DFT results

Br8Cs3Mg2Rb (No. 164) | r2SCAN+rVV10 | electric field gradient (EFG) V_zz at rubidium nuclei -3.44 ×10²¹ V/m² | EFG asymmetry parameter η at the Rb site 0.00 | unsigned quadrupole coupling constant (QCC) of Rb 11.1 MHz | highest ν_NQR(Rb) 5.56 MHz | electric field gradient (EFG) V_zz at magnesium nuclei -1.08 ×10²¹ V/m² | EFG asymmetry parameter η at the Mg site 0.00